Computed values

Si(100)-(2×1) with one Si–NH2 and one Si–H per dimer and all Si–NH2 sites along the same edge of the row, reaction Mo(CO)6 → Mo(CO)5* + CO, A = 1.18 nm² per cell; r²SCAN+rVV10; Mo–N separation at the saddle point for the bond that forms 2.92 Å; Mo–C separation at the saddle point for the bond that breaks 2.67 Å; lower bound on the imaginary frequency of the transition state 137 cm⁻¹; ΔZPE‡ relative to the separated reactants -0.01 eV